{"formula": "(001)-oriented HfTi4C2N3 surface", "sg": "C2/m", "case": "9.7 Å film", "xc": "GGA-PBEsol", "surface formation energy [J m⁻²]": 2.64}
{"formula": "Pt4AuZn3", "sg": "Fmmm", "xc": "OFR2", "density of states within about 0.4 eV of the Fermi energy [states/eV per atom]": 0.325}
{"formula": "In2Te3 (diindium tritelluride)", "sg": "P1", "case": "two-dimensional (2D) nanosheet, 3 layers", "xc": "HSE06+D3(BJ)", "calculated Eg (direct) [eV]": 0.663, "experiment": "bulk In2Te3 (F-43m): smallest direct gap 1.14 eV (298 K)"}
{"formula": "fergusonite lutetium orthotantalate", "sg": "C2/c", "case": "gold substituting for tantalum (AuTa), 1 in 4", "xc": "HSE06", "substitution energy [eV]": 13.20}
{"formula": "A15 Ta3Au", "case": "platinum substituting for gold (PtAu), 1 in 8", "xc": "GGA-PBEsol", "density of states within about 0.4 eV of the Fermi energy [states/eV per atom]": 1.081}
{"formula": "CrMn2Co", "sg": "P4/mmm", "case": "neutral manganese-on-cobalt antisite (MnCo), 32-atom cell, from the pure elements", "xc": "MACE-MPA-0 (machine-learned potential)", "defect formation energy [eV]": 0.48}
{"formula": "(001)-oriented CrB-type yttrium monosilicide surface", "case": "5.7 Å film", "xc": "v2-sregTM", "work function [eV]": 3.21}
{"formula": "Ba5Rh2Au", "sg": "Fmmm", "case": "neutral rhodium self-interstitial (Rh_{i}), 32-atom cell", "xc": "r²SCAN", "density of states within about 0.4 eV of the Fermi energy [states/eV per atom]": 0.631}
{"formula": "In2Ga6As3Sb5", "sg": "Fmm2", "case": "neutral Sb interstitial, 32-atom cell, from the pure elements", "xc": "MS-PBEl", "remark": "doubtful: it includes the strain energy of another functional's geometry", "defect formation energy [eV]": 3.09}
{"formula": "(0001)-oriented trigonal Na3InCl6 surface", "case": "12.4 Å film", "xc": "r²SCAN", "surface formation energy [J m⁻²]": 0.11}
{"formula": "SnPbTi2O6", "sg": "I4mm", "xc": "PET-MAD-S 1.6+D3(BJ) (machine-learned potential)", "GH [GPa]": 41.20, "Hill-averaged Young's modulus [GPa]": 102.8, "mixing energy relative to PbTiO3 and SnTiO3 in the P4mm structure [meV per atom]": -0.352, "Poisson's ratio (Voigt–Reuss–Hill average)": 0.248, "polycrystalline longitudinal sound velocity [km s⁻¹]": 4.297, "vt (polycrystal) [km s⁻¹]": 2.488}
{"formula": "(100)-oriented ScPtIn2 surface", "sg": "I4/mmm", "case": "11.2 Å film", "xc": "TM", "remark": "doubtful: it includes the strain energy of another functional's geometry", "surface formation energy [J m⁻²]": 1.22}
{"formula": "Mo12PtSi3", "sg": "Pmmm", "case": "neutral interstitial carbon (C_{i}), 32-atom cell", "xc": "r²SCAN", "maximum displacement of a host atom from its unrelaxed position [Å]": 0.379}
{"formula": "V3CoNi2", "sg": "P4/mmm", "xc": "PET-OMat-S (machine-learned potential)", "lowest zone-centre optic mode frequency (negative when imaginary) [cm^-1]": 106.7}
{"formula": "tetragonal Fe2B", "sg": "I4/mcm", "case": "Sb substituting for Fe, 1 in 16", "xc": "PET-OMat-S (machine-learned potential)", "substitution energy [eV]": 3.03}
{"formula": "(110)-oriented SrY2Ni4Ga2 surface", "sg": "C2/m", "case": "7.6 Å film", "xc": "r2SCAN+rVV10", "work function [eV]": 3.43}
{"formula": "(110)-oriented ordered W0.625Mo0.375 surface", "sg": "P4/mmm", "case": "11.1 Å film", "xc": "r²SCAN", "surface formation energy [J m⁻²]": 3.37}
{"formula": "(100)-oriented SrAuCuSi2 surface", "sg": "I-4m2", "case": "4.2 Å film", "xc": "r²SCAN", "work function [eV]": 3.47}
{"formula": "La3Pd2CuAl3", "sg": "P31m", "case": "yttrium substituting for lanthanum (YLa), 1 in 9", "xc": "HSEsol", "density of states within about 0.4 eV of the Fermi energy [states/eV per atom]": 0.429}
{"formula": "Ba4CaAl5Sn", "sg": "P-6m2", "case": "neutral barium self-interstitial (Ba_{i}), 33-atom cell, from the pure elements", "xc": "LDA", "remark": "doubtful: it includes the strain energy of another functional's geometry", "defect formation energy [eV]": 1.17}
{"formula": "pilsenite (Bi4Te3)", "sg": "R-3m", "case": "lutetium substituting for bismuth (LuBi) (3-fold site), 1 in 16", "xc": "SCAN+rVV10", "calculated E_gap (HOMO-LUMO) [eV]": 0.036}
{"formula": "Ti5Ge3", "sg": "P63/mcm", "case": "cobalt substituting for germanium (CoGe), 1 in 12", "xc": "r2SCAN+rVV10", "density of states within about 0.4 eV of the Fermi energy [states/eV per atom]": 0.737}
{"formula": "Cs3YF6", "sg": "P-1", "case": "neutral interstitial krypton (Kr_{i}), 30-atom cell", "xc": "DD-PBE0", "calculated widest gap in the density of states around EF [eV]": 11.28, "calculated E_gap (HOMO-LUMO) [eV]": 11.28}
{"formula": "Bi4Sb2SeTe8", "case": "neutral bismuth vacancy defect (VBi) (next to 2 Se and 4 Te) in a sheet, 30-atom cell", "xc": "HSE06", "remark": "doubtful: the cell, or its vacuum, may be too small for this result", "work function [eV]": 5.55}